First-principles data

PET-OMAD-S (machine-learned potential) run on Tl4Ga4S6TeSe (space group Cm) finished: shear modulus (Hill average) = 17.56 GPa, Young's modulus (Hill average) = 44.29 GPa, highest zone-centre vibration of the computed cell = 328.1 cm⁻¹, energy of mixing from Tl2Ga2S3Te and Tl2Ga2S3Se in the Pm structure = 3.646 meV/atom, Poisson's ratio (Hill average) = 0.261, longitudinal speed of sound in a polycrystal = 2.880 km/s
SevenNet-0 (machine-learned potential) run on Co2Ni2InSnSb2 (space group Pmm2) finished: shear modulus (Hill average) = 33.73 GPa, Young's modulus (Hill average) = 92.47 GPa, highest zone-centre vibration of the computed cell = 210.5 cm⁻¹, energy of mixing from CoNiInSb and CoNiSnSb in the Pmma structure = -1.491 meV/atom, Poisson's ratio (Hill average) = 0.371, longitudinal speed of sound in a polycrystal = 4.385 km/s
PET-OMat-S (machine-learned potential) run on Sc2SnN (space group P63/mmc) finished: shear modulus (Hill average) = 69.19 GPa, Young's modulus (Hill average) = 169.8 GPa, elastic constant C11 = 205.7 GPa, elastic constant C12 = 60.52 GPa, elastic constant C13 = 51.25 GPa, elastic constant C33 = 197.9 GPa
PET-OMAD-S (machine-learned potential) run on Al3GaP2Sb2 (space group Pm) finished: shear modulus (Hill average) = 31.88 GPa, Young's modulus (Hill average) = 81.74 GPa, highest zone-centre vibration of the computed cell = 408.1 cm⁻¹, energy of mixing from Ga2PSb and Al2PSb in the Pmn21 structure = 16.21 meV/atom, Poisson's ratio (Hill average) = 0.282, Vickers hardness (empirical estimate) = 4.814 GPa